Within r²SCAN+rVV10, C (space group #194) (graphitic structure, in shear on (0001) along [1-100], other stresses relaxed) (remark: past the peak, where the crystal may have given way) is found to have a strain energy (at 7% shear strain) of 0.5 meV/atom.

C2H6O2(aq) (singlet, protonated at alcohol O ×2; ligand, in any protonation state: ethylene glycol) was studied in ωB97M-V/SMD//B3LYP-D4 with no outer waters, where its intrinsic atomic orbital charge on the most negative donor atom equals -0.66 e and its intrinsic atomic orbital charge on the most positive H equals 0.400 e.